HSE run on alpha-Al2O3 (space group R-3c), Ca on Al's site, charge 0, spin 1/2, about C1 symmetry, nucleus: O with 4 Al at 1.84 to 1.98 Å, 4.92 Å from the atom with the most spin finished: isotropic ¹⁷O hyperfine coupling a = -3.13 MHz, axial ¹⁷O hyperfine coupling b (A∥ = a + 2b) = -3.87 MHz, quadrupole coupling eQVzz/h of ¹⁷O = 2.22 MHz, field-gradient asymmetry η = 0.63, net spin on the atom (in its Voronoi cell) = 0.021 electrons, net s spin on the atom (in its PAW sphere) = 0.001 electrons
binary-encounter-Bethe (BEB) theory on G0W0 levels//ωB97X-D3(BJ) run on gaseous In(vinyl), name: vinylindium (remark: not checked against measurements) finished: electron energy at the peak of the ionization cross section = 68 eV
r²SCAN run on NiAl (nickel monoaluminide) (space group No. 221), pure shear stress on the (112) plane in the [111̄] direction finished: lowest phonon frequency (over a small supercell's wavevectors without the translations, negative if imaginary, at 10.5% shear strain) = 1.92 THz
r²SCAN+rVV10 run on amorphous Si₃N₄ surface terminated with 4.3 NH₂ and 4.3 NH groups per nm², band of the torsion of NH2 bonded to Si (mixed with the wag of NH2 bonded to Si; one mode per cell) at the reacting site after the step N-H* + HfCl4 → N-HfCl3* + HCl, A_cell = 1.2 nm² (remark: one small patch, and a learned potential made the glass; the product may have lower forms; less sure, as it couples to atoms that were held) finished: share of the named motion in the band = 59 %
r²SCAN run on PdSi (palladium monosilicide) (space group No. 62), MnP-type, b < a < c, uniaxial tension along [010], all other stress components relaxed finished: distance between the Si-Si neighbours that the load stretches most (at 12.5% tensile strain) = 2.944 Å
r²SCAN on HSE06 geometries run on 4H-silicon carbide (space group No. 186), Ti–P complex (Ti_Si–P_C), 4H polytype, charge 0, spin 1/2, on the quasi-cubic site of C and the quasi-cubic site of Si, about Cs symmetry, nucleus: Si with 3 C at 1.86 to 1.87 Å and 1 P at 2.15 Å, 3.76 Å from the atom with the most spin, mean of 2 alike (remark: not fully relaxed; the isotropic part lacks core polarization) finished: isotropic ²⁹Si hyperfine coupling a = -25.1 MHz, axial ²⁹Si hyperfine coupling b (A∥ = a + 2b) = -1.62 MHz
binary-encounter-Bethe (BEB) theory on G0W0 levels//ωB97X-D3(BJ) run on gaseous Pt(CO)2(NCMe), name: (acetonitrile)dicarbonylplatinum (remark: not checked against measurements) finished: total electron-impact ionization cross section at 10 eV = 0.259 Å², total electron-impact ionization cross section at 12 eV = 1.27 Å², total electron-impact ionization cross section at 15 eV = 3.03 Å², total electron-impact ionization cross section at 20 eV = 6.79 Å², total electron-impact ionization cross section at 30 eV = 12.7 Å², total electron-impact ionization cross section at 50 eV = 17.9 Å²
r²SCAN on HSE06 geometries run on zinc-blende gallium phosphide (space group No. 216), Ga-on-P antisite (Ga_P), charge +1, spin 3/2, about Td symmetry, nucleus: Ga with 4 Ga at 2.54 to 2.56 Å, part of the defect and with the most spin (remark: the ground state is unsure) finished: net spin on the atom (in its Voronoi cell) = 0.830 electrons
HSE run on monoclinic gallium oxide, H–S complex (Hᵢ–S_O), oxygen site having 3 gallium neighbours, mean distance 1.91 Å, excess of spin-up over spin-down worth 0 μB at charge +3 and 1 μB at charge +2 (remark: a lower electronic state was found; one charge is never the lowest (negative U); the pair isn't bound at some charges; one vibration describes it poorly; the host also self-traps holes; such barriers missed their lab check, and real ones can be far lower) finished: classical capture barrier from the configuration-coordinate curves (hole capture at charge +2) = 0.27 eV
G0W0@ωB97X-D3(BJ)//ωB97X-D3(BJ) run on gaseous WCl5(NiPr2), name: pentachloro(diisopropylamido)tungsten (remark: not checked against measurements) finished: binding energy of occupied level 13 (counted from the highest, with levels of like energy grouped) = 14.0 eV, binding energy of occupied level 14 (counted from the highest, with levels of like energy grouped) = 14.2 eV, binding energy of occupied level 15 (counted from the highest, with levels of like energy grouped) = 14.3 eV, binding energy of occupied level 16 (counted from the highest, with levels of like energy grouped) = 14.6 eV, binding energy of occupied level 17 (counted from the highest, with levels of like energy grouped) = 14.7 eV, binding energy of occupied level 18 (counted from the highest, with levels of like energy grouped) = 15.6 eV
r²SCAN+rVV10 run on bare NiSi(010), in the setting Pnma, whose b is the shortest axis, C atom (bonded to H and 2 C, and to Si of the surface) of intact adsorbed pyrrole, coverage 0.89 per nm² (remark: the thin slab distorts; the surface is metastable, as it has a lower form) finished: bond length C-H = 1.10 Å, shortest bond length C-C = 1.50 Å, longest bond length C-C = 1.57 Å, bond length C-Si (to the surface) = 2.02 Å, height above the adsorbate-free surface's top heavy atom = 1.7 Å
LAK on r²SCAN geometries run on amorphous In-Ga-Zn oxide (In:Ga:Zn = 1:4:1), O atom (bonded to 2 Ga and 1 Zn at 1.83 to 1.97 Å), defect-free, quenched sample 5 (remark: such values missed their lab check; a learned potential made the glass) finished: quadrupole coupling C_Q of ¹⁷O = 4.54 MHz